uncovered amorphous HfO2 surface, reaction Hf(acac)4* + 4 H* (on O) → Hf vacancy holding 4 H + Hf(acac)4(g) at a top Hf atom (originally bonded to 5 O), 1.19 nm² cell
functional: ωB97M-V//r2SCAN+rVV10
remark: not checked against measurements; a state may be metastable; crowded by its periodic images; one patch of a glass that a learned potential made
energy cost of releasing the etch product from the surface into the gas phase: 3.13 eV

a-InGaZnO4 at a low density of 5.53 g/cm³, O atom (bonded to 2 In and 1 Zn at 1.89 to 2.11 Å), defect-free, quenched sample 8
functional: LAK on r2SCAN geometries
remark: such values missed their lab check; a learned potential made the glass
NQCC C_Q for ¹⁷O: 3.78 MHz

non-crystalline In–Ga–Zn oxide with [In]:[Ga]:[Zn] = 1:3:2, metal with a share of the trapped electrons at an O vacancy holding one H (charge -1; with two electrons trapped on metals)
functional: LAK ΔSCF on r2SCAN geometries
remark: not checked against measurements; a learned potential made the glass; some sites may ionize in a larger cell; some sites aren't minima in HSE06; some sites include a lasting rearrangement of the glass; most sites are probably less stable than at charge +1
dispersion (1 s.d.) of gallium 2p core-level shifts among the 14 such sites occupied by gallium: 0.34 eV

gaseous trimethylgallium (GaMe3), C atom (bonded to 3 H and Ga; one of 3 alike), isolated molecule
functional: HSE06 ΔSCF on r2SCAN+rVV10 geometries
remark: its lab check passed, but lacked some of these elements
carbon 1s ionisation energy referred to the vacuum level and calibrated against one measured line: 289.60 eV
C 1s CLS relative to C coordinated to 4 H in an isolated CH4 molecule: -1.25 eV